DFT results

DD-PBE0 run on BaPtH₄ (Immm) finished: calculated Eg (direct) = 3.597 eV
HSE06 run on Cs₃RbCu₂AsP (Pm) finished: calculated E_gap = 1.6 eV